decomposition of surface-bound CH3C(O)NC to surface-bound CH2C(O)NC and hydrogen adatom on Ru(10-15) by RPBE//rev-vdW-DF2 → reaction barrier measured from the adsorbed reactant 0.61 eV
splitting of chemisorbed SiBr3Cl into adsorbed SiBr2Cl and a bromine adatom on Si-terminated TaSi2(10-12) by RPBE//rev-vdW-DF2 (remark: the reactant is unbound in this method, so this means little) → reaction barrier measured from the adsorbed reactant 0.58 eV
the reaction SiH2SiH2* → 2 SiH2* on Si-terminated TiSi(210) (axes b < c < a) by optB88-vdW//rev-vdW-DF2 (remark: the same calculation in rev-vdW-DF2 missed its lab check; the saddle has no imaginary mode on a rigid slab) → reaction barrier measured from the adsorbed reactant 0.79 eV
decomposition of surface-bound CH3O to surface-bound HCHO and hydrogen adatom on Mo(321) by r2SCAN+rVV10//rev-vdW-DF2 (remark: the same calculation in rev-vdW-DF2 missed its lab check) → reaction barrier measured from the adsorbed reactant 0.70 eV
loss of one H atom from adsorbed CH3N(C)CH2CH2NCH2 to the Al/Ni-terminated NiAl(110) surface, leaving CH3N(C)CH2CH2NCH* and H* by RPBE//rev-vdW-DF2 → reaction barrier measured from the adsorbed reactant 0.63 eV
splitting of chemisorbed CH2CCH2 into adsorbed CH2CCH and a hydrogen adatom on Si-terminated NiSi2(111) by r2SCAN+rVV10//rev-vdW-DF2 (remark: the same calculation in rev-vdW-DF2 missed its lab check) → reaction barrier measured from the adsorbed reactant 1.73 eV, saddle-point energy with respect to the gaseous reactant -0.59 eV
decomposition of surface-bound Ni(CH3NC(CH3)NCH2) to adsorbed Ni and adsorbed CH3NC(CH3)NCH2 on nickel (111) by RPBE//rev-vdW-DF2 → reaction barrier measured from the adsorbed reactant 0.72 eV
splitting of CHOH* into co-products CH* and OH* on the (111) face of platinum by RPBE//rev-vdW-DF2 → reaction barrier measured from the adsorbed reactant 1.22 eV
reaction Mo((CH3)3CN)* → Mo(CH3C(CH2)(CH3)N)* + H* on Si-terminated Mo5Si3(110) by optB88-vdW//rev-vdW-DF2 (remark: the same calculation in rev-vdW-DF2 missed its lab check) → reaction barrier measured from the adsorbed reactant 2.14 eV
*Si3H8 → *SiH3SiH2SiH2 + *H on C54-TiSi2(111) (Si-terminated) by RPBE//rev-vdW-DF2 (remark: it probably has a faster way to split; the reactant is unbound in this method, so this means little) → reaction barrier measured from the adsorbed reactant 0.12 eV
the reaction SiH2Br* → SiHBr* + H* on Si-terminated ZrSi2(021) (axes c < a < b) by optB88-vdW//rev-vdW-DF2 (remark: the same calculation in rev-vdW-DF2 missed its lab check) → reaction barrier measured from the adsorbed reactant 0.62 eV
reaction Co(acac)* → Co(CH3C(O)CHC(CH2)O)* + H* on Al/Co-terminated CoAl(110), acac: acetylacetonate by optB88-vdW//rev-vdW-DF2 (remark: the same calculation in rev-vdW-DF2 missed its lab check; the program warned about an electronic state) → reaction barrier measured from the adsorbed reactant 0.84 eV
decomposition of surface-bound CH3CHC to surface-bound CH2CHC and hydrogen adatom on Co(0001) by rev-vdW-DF2 (remark: this method missed its lab check) → reaction barrier measured from the adsorbed reactant 0.84 eV
the reaction MoO(NH3)Cl* → MoOCl* + NH3* on Mo/N-terminated β-Mo2N(001) by optB88-vdW//rev-vdW-DF2 (remark: the same calculation in rev-vdW-DF2 missed its lab check) → reaction barrier measured from the adsorbed reactant 0.58 eV
the reaction SiI2CH2CHCH2* → CH2CHCH2* + SiI2* on Si-terminated CoSi2(111) by optB88-vdW//rev-vdW-DF2 (remark: the same calculation in rev-vdW-DF2 missed its lab check) → reaction barrier measured from the adsorbed reactant 0.44 eV
loss of iodine from SiIOC(CH3)(CHC(CH3)(O))* to form SiOC(CH3)(CHC(CH3)(O))* and I* on the RuSi(110) facet (CsCl-type, Ru/Si-terminated) by RPBE//rev-vdW-DF2 → reaction barrier measured from the adsorbed reactant 0.76 eV
*HCOOH → *CHOH + *O on CO*-precovered Rh(111), 6.0 CO* nm⁻², 1.01 nm² surface supercell by optB88-vdW//rev-vdW-DF2 (remark: the same calculation in rev-vdW-DF2 missed its lab check on clean surfaces' barriers) → reaction barrier measured from the adsorbed reactant 1.34 eV, reverse activation energy relative to the separately adsorbed products 0.71 eV, saddle-point energy with respect to the gaseous reactant 0.28 eV
AlH(CH3)I(ads) → AlHI(ads) + CH3(ads) on mixed-terminated (Al/Sc) Al3Sc(111) by rev-vdW-DF2 (remark: this method missed its lab check) → reaction barrier measured from the adsorbed reactant 0.82 eV, saddle-point energy with respect to the gaseous reactant -1.11 eV
reaction Ru(CH3NC(CH3)NCH2)(Me-amd)* → Ru(Me-amd)* + CH3NC(CH3)NCH2* on Al-terminated RuAl(100), Me-amd: N,N'-dimethylacetamidinate by RPBE//rev-vdW-DF2 (remark: the barrier may be far too high, as the path may not begin at the reactant's lowest pose) → reaction barrier measured from the adsorbed reactant 0.92 eV
HCHO* → CH2* + O* on the Al-terminated θ-CuAl2(001) surface by r2SCAN+rVV10//rev-vdW-DF2 (remark: the same calculation in rev-vdW-DF2 missed its lab check) → reaction barrier measured from the adsorbed reactant 0.77 eV, saddle-point energy with respect to the gaseous reactant -2.07 eV
decomposition of surface-bound CF3C(O)O to surface-bound CF3CO and oxygen adatom on Ir(211) by RPBE//rev-vdW-DF2 → reaction barrier measured from the adsorbed reactant 1.53 eV
reaction star-C4* → CCC* + C* on Co/Si-terminated CoSi(100), star-C4: three bare carbon atoms around a fourth by rev-vdW-DF2 (remark: this method missed its lab check) → reaction barrier measured from the adsorbed reactant 1.50 eV
reaction CN* → C* + N* on Ni/Si-terminated NiSi(010) (axes b < a < c) by rev-vdW-DF2 (remark: this method missed its lab check) → reaction barrier measured from the adsorbed reactant 1.81 eV
F atom transfer from adsorbed PF2 to the Si-terminated (112) surface of tetragonal MoSi2, leaving PF* by rev-vdW-DF2 (remark: this method missed its lab check) → reaction barrier measured from the adsorbed reactant 0.65 eV
the reaction Ta(NH3)Br2* → Ta(HBr)(NH2)Br* on N-terminated ε-TaN(10-11) by optB88-vdW//rev-vdW-DF2 (remark: the same calculation in rev-vdW-DF2 missed its lab check; a lower path, on which other bonds change too, may exist; the barrier may be too low, as DFT didn't follow the whole path) → reaction barrier measured from the adsorbed reactant 2.07 eV
*Ti(C2H5)Br3 → *TiBr3 + *C2H5 on the Al-terminated (110) facet of Al3Ti by optB88-vdW//rev-vdW-DF2 (remark: the same calculation in rev-vdW-DF2 missed its lab check) → reaction barrier measured from the adsorbed reactant 0.55 eV
elementary step SiH3SiH2* → SiH3* + SiH2* on Si-terminated IrSi(011) (b < a < c setting) by optB88-vdW//rev-vdW-DF2 (remark: the same calculation in rev-vdW-DF2 missed its lab check; an adsorbate has partly split; further bonds break past the saddle) → reaction barrier measured from the adsorbed reactant 0.70 eV
splitting of CHCCH* into co-products CHC* and CH* on the (111) face of copper by r2SCAN+rVV10//rev-vdW-DF2 (remark: the same calculation in rev-vdW-DF2 missed its lab check) → reaction barrier measured from the adsorbed reactant 1.77 eV
CH2CHC* → CHCHC* + H* on the Sc/Si-terminated ScSi(010) surface (lattice constants c < a < b) by r2SCAN+rVV10//rev-vdW-DF2 (remark: the same calculation in rev-vdW-DF2 missed its lab check) → reaction barrier measured from the adsorbed reactant 0.88 eV
splitting of chemisorbed SiClF2 into adsorbed SiF2 and a chlorine adatom on Si-terminated Mo3Si(110) by optB88-vdW//rev-vdW-DF2 (remark: the same calculation in rev-vdW-DF2 missed its lab check) → reaction barrier measured from the adsorbed reactant 0.46 eV
splitting of chemisorbed AlBr2 into adsorbed AlBr and a bromine adatom on Al-terminated Al3Ta(110) by r2SCAN+rVV10//rev-vdW-DF2 (remark: the same calculation in rev-vdW-DF2 missed its lab check) → reaction barrier measured from the adsorbed reactant 0.70 eV
the reaction AlCl3* → AlCl2* + Cl* on Al/Rh-terminated RhAl(110) by optB88-vdW//rev-vdW-DF2 (remark: the same calculation in rev-vdW-DF2 missed its lab check; it probably has a faster way to split) → reaction barrier measured from the adsorbed reactant 0.02 eV, saddle-point energy with respect to the gaseous reactant -1.92 eV